Formula & Space group & Functional & Shear modulus [GPa] & Young's modulus [GPa] \\
\hline
Al2 Ca1 Cu4 & I4/mmm & r2SCAN meta-GGA & 50 & 130 \\